{"formula": "the reaction HCOOH* → CHOH* + O* on Mo(110) precovered with 10.7 F per nm²", "case": "1.12 nm² cell", "xc": "optB88-vdW//rev-vdW-DF2", "remark": "the same calculation in rev-vdW-DF2 missed its lab check on clean surfaces' barriers; the layer has a lower arrangement that the search missed; the layer rearranges into a higher form than its reference, and a lower one may exist; the barrier may be far too high, as the top wasn't joined to the reactant; any barrier to entering the layer is left out; no saddle, as the path falls straight to the products", "peak energy of the proposed reaction pathway with respect to the gaseous reactant [eV]": -0.98}